AlN(0001), with NH2 on three in four of the top Al atoms and NH3 on the rest, O atom (in CO2; bonded to C, and to Al of the surface) of reacted CO2 (turned into CH2NO2 (with NH2 from the slab, on Al)), coverage 1.00 per nm² by r²SCAN+rVV10 (remark: the slab has an unscreened polarization field; other products may be lower) → bond distance R(O–C) 1.32 Å, O–Al bond length to the surface 1.77 Å, height along the surface normal, measured from the adsorbate-free slab's topmost heavy atom -0.1 Å
F–Si(100)(2×1) with one Si–F bond per dimer atom, O atom (in CO2; bonded to C, and to Si of the surface) of reacted CO2 (inserted into a surface Si-Si bond), coverage 0.85 per nm² by r²SCAN+rVV10 (remark: other products may be lower) → bond distance R(O–C) 1.37 Å, O–Si bond length to the surface 1.65 Å, height along the surface normal, measured from the adsorbate-free slab's topmost heavy atom -0.2 Å
clean β-Si3N4(0001) surface, O atom (bonded to C, and to Si of the surface; one of 3 alike) of intact adsorbed W(CO)6, coverage 0.67 per nm² by r²SCAN+rVV10 (remark: the surface is metastable, as it has a lower form) → bond distance R(O–C) 1.39 Å, O–Si bond length to the surface 1.63 Å, height along the surface normal, measured from the adsorbate-free slab's topmost heavy atom 0.8 Å
surface-hydroxylated anatase TiO2(001) (4.7 OH_t/nm²), O atom (in C4H11O3Ti; bonded to C and Ti) of the adsorbed product of the step O-Ti(OEt)3* + H2O → O-Ti(OH)(OEt)2* + EtOH (earlier: Ti(OEt)4 monomer binds at O-H and loses OEt as EtOH), coverage 0.78 per nm² by r²SCAN+rVV10 (remark: the real surface's full reconstruction is left out; the product may have lower forms) → bond distance R(O–C) 1.41 Å, bond distance R(O–Ti) 1.78 Å, height along the surface normal, measured from the adsorbate-free slab's topmost heavy atom 2.4 Å